Calculated properties

Ti2VO4 in C2/m, No. 12, temperature: 300 | Boltzmann equation in the hybrid HSE06 | mean relative phonon linewidth at room temperature (HSE06): 1.0 % | coherence (tunnelling) conductivity normalised to total κ_L at room temperature (HSE06 + BTE): 1.42 %
CuMnTeO6 in Pc, No. 7, temperature: 300 | Boltzmann equation in the hybrid HSE06 | mean relative phonon linewidth at room temperature (HSE06): 1.1 % | coherence (tunnelling) conductivity normalised to total κ_L at room temperature (HSE06 + BTE): 2.88 %
CuMnVO4 in Cmcm, No. 63 | Boltzmann equation in the hybrid HSE06 | mean relative phonon linewidth at room temperature (HSE06): 19.3 %
Ba3Sn2 in P4/mbm, No. 127, temperature: 300 | Boltzmann equation in the hybrid HSE06 | mean relative phonon linewidth at room temperature (HSE06): 2.4 % | coherence (tunnelling) conductivity normalised to total κ_L at room temperature (HSE06 + BTE): 8.18 %
Mg4VO5 in C2/m, No. 12, temperature: 300 | Boltzmann equation in the hybrid HSE06 | mean relative phonon linewidth at room temperature (HSE06): 0.8 % | coherence (tunnelling) conductivity normalised to total κ_L at room temperature (HSE06 + BTE): 2.06 %